DFT results

Task: estimate the PBEsol result for a neutral O interstitial in PdSn2 (Fm-3m) (24-atom cell).
Answer: DOS near EF (about ±0.4 eV) 0.383 states/eV per atom

Q: What does LDA give for a S-for-Te substitution in tetragonal BiIn4Te2 (I4_1/amd) (1 out of 8)?
A: The ΔE_sub is -0.39 eV.

Q: What does HSE06 give for a (010) slab of orthorhombic ClO4Tl (Pnma) (d_slab = 8.6 Å)?
A: The calculated electronic band gap is 5.93 eV.

Task: estimate the PBEsol result for cubic AsRhSr (P2_13).
Answer: ΔHf -0.87 eV atom⁻¹

Task: estimate the HSE06 result for Mg4Rh2SnGe (P-6m2).
Answer: calculated electronic band gap 0.00 eV

Task: estimate the r2SCAN+SOC result for a Si-for-C substitution in hexagonal C2SZr3 (P6_3/mmc) (1 out of 16).
Answer: DOS near EF (about ±0.4 eV) 0.217 states/eV per atom

Q: What does PBEsol give for the (010) surface of Au6Sn3Bi (Cmc21) (10.8 Å film)?
A: The WF is 4.52 eV.

Q: What does SG4 give for a (001) film of AuBi (about 12 Å thick)?
A: The WF is 4.33 eV.

Task: estimate the M06-SX result for tetragonal Al2BaGa2Sr (P4mm).
Answer: DOS near EF (about ±0.4 eV) 0.212 states/eV per atom

Q: What does PBEsol give for a neutral H interstitial in monoclinic Al8CaNi4 (C2/m) (26-atom cell, chemical potentials of the pure elements)?
A: The defect formation enthalpy ΔHf is 0.08 eV.

Task: estimate the SevenNet-l3i5 (machine-learned potential) result for Au substituting for Mg in MgGeP2 (I-42d) (1 in 10).
Answer: ΔE_sub 1.31 eV

Task: estimate the MS0 result for Ni substituting for Co in Fe2Co (P-6m2) (12.5% Ni).
Answer: near-EF spin polarization -33.61 % and maximum spin magnetic moment on a single atom 2.496 μB

Q: What does r2SCAN+D3(BJ) give for an ultrathin sheet of rhombohedral In2S5Zn2 (R3m) (1L nanosheet)?
A: The average nearest-neighbor distance ⟨dNN⟩ is 2.380 Å, the thickness d from the bottommost to the topmost atom is 12.60 Å and the lattice constant a is 3.851 Å.

Task: estimate the TPSS result for a (100) slab of orthorhombic Al2Ga3P5 (Imm2) (d_slab = 7.7 Å).
Answer: ionization potential 5.56 eV

Task: estimate the PBEsol result for cubic Laves phase Co2Zr.
Answer: DOS near EF (about ±0.4 eV) 1.248 states/eV per atom

Task: estimate the mBEEF result for Sn substituting for Al in Ti4Al (C2/c) (1 in 6) (remark: doubtful: it includes the strain energy of another functional's geometry).
Answer: ΔE_sub -0.39 eV